DFT results

ZrGe2F8 (space group C2/m) by r2SCAN+rVV10 → formation enthalpy -2.99 eV atom⁻¹
TaNi2Rh (space group P4/mmm) by r²SCAN → bulk modulus K 255 GPa
Pd3InSn2 (space group Cmcm) by r²SCAN → principal component of the electric field gradient at the indium site 7.07 ×10²¹ V/m², electric field gradient asymmetry η at the indium nucleus 0.52, magnitude of C_Q(In) 132 MHz, maximum indium nuclear quadrupole resonance (NQR) frequency 21.5 MHz, principal component of the electric field gradient at the tin site 7.38 ×10²¹ V/m², electric field gradient asymmetry η at the tin nucleus 0.43
La2YNi2B2N3 (space group I4/mmm) by r²SCAN → imaginary part of the interband dielectric function at 0.5 eV 32, imaginary part of the interband dielectric function at 0.75 eV 13, imaginary part of the interband dielectric function at 1 eV 5.1, imaginary part of the interband dielectric function at 1.25 eV 4.1, imaginary part of the interband dielectric function at 1.5 eV 4.3, imaginary part of the interband dielectric function at 2 eV 6.7
Al2ScSr3O8 (space group C2/c) by r2SCAN shifted to the HSE06 gap → static index of refraction (electronic only) 1.86, optical permittivity ε_opt 3.46, refractive index at 589 nm 1.98, zero-frequency electronic birefringence Δn(0) 0.127, birefringence Δn at 589 nm 0.245, absorption threshold for vertical transitions at α = 1 μm⁻¹ 2.45 eV
Zn3AuPd6 (space group P21/m) by r²SCAN → maximum ρλ over the transport axes 17.5 ×10⁻¹⁶ Ω m²
AlV3C2 (space group P63/mmc) by r²SCAN → elastic shear modulus 163 GPa, modulus of elasticity 388 GPa, Poisson's ratio (μ) 0.19, density 5.19 g/cm³, bulk modulus −V(∂P/∂V) 211 GPa, elastic anisotropy index Aᵁ 0.03
PdGa3 (space group Pnma) by r²SCAN → average partial charge on palladium by Bader partitioning -0.83 e, average partial charge on gallium by Bader partitioning 0.28 e